First-principles data

HSE predicts that glassy Ga–Ge–Si–Se (13 at.% Ga, 22 at.% Ge, 9 at.% Si and 56 at.% Se) (remark: a learned potential made the glass) has a calculated band gap excluding tail states of 2.315 eV.
r²SCAN+D3 predicts that glassy Ge–Te–Se (37 at.% Ge, 18.9 at.% Te and 44.1 at.% Se) (remark: a learned potential made the glass) has a calculated band gap excluding tail states of 1.310 eV.
HSE gives amorphous Si17As11Te72 (remark: a learned potential made the glass) a calculated band gap excluding tail states of 1.485 eV.
HSE gives glassy Ga–Ge–As–Te–S (9 at.% Ga, 18 at.% Ge, 29 at.% As, 8.8 at.% Te and 35.2 at.% S) (remark: a learned potential made the glass) a calculated band gap excluding tail states of 1.996 eV.
HSE predicts that glassy Si–Sb–Te (20 at.% Si, 25 at.% Sb and 55 at.% Te) (remark: a learned potential made the glass) has a calculated band gap excluding tail states of 1.515 eV.
HSE predicts that glassy Sb–Te–Se (18 at.% Sb, 48.4 at.% Te and 33.6 at.% Se) (remark: a learned potential made the glass) has a calculated band gap excluding tail states of 1.269 eV.
r²SCAN+D3 predicts that glassy Ga–Ge–Si–Te–Se (6 at.% Ga, 27 at.% Ge, 6 at.% Si, 51.2 at.% Te and 9.8 at.% Se) (remark: a learned potential made the glass) has a calculated band gap excluding tail states of 1.052 eV.